[AM05] L12 Cu₃Al (remark: doubtful: it includes the strain energy of another functional's geometry): total energy with respect to the Fm3̄m structure = -12.01 meV atom⁻¹